HfO2 (Pca21), Rh on Hf's site
functional: HSE
dNN(Rh–O) at q = -1: 1.99 Å
Rh displacement from the ideal lattice site, charge state -1: 0.34 Å
dNN(Rh–O) at q = -2: 2.06 Å
Rh displacement from the ideal lattice site, charge state -2: 0.33 Å
dNN(Rh–O) at q = -3: 2.00 Å
Rh displacement from the ideal lattice site, charge state -3: 0.95 Å

hafnium zirconate (HfZrO4) (P2_1, #4), Rh replacing Zr (Rh_Zr), an ordered alloy
functional: r²SCAN
dNN(Rh–O) at q = -3: 2.00 Å
Rh displacement from the ideal lattice site, charge state -3: 0.94 Å
dNN(Rh–O) at q = -5: 2.06 Å
Rh displacement from the ideal lattice site, charge state -5: 1.26 Å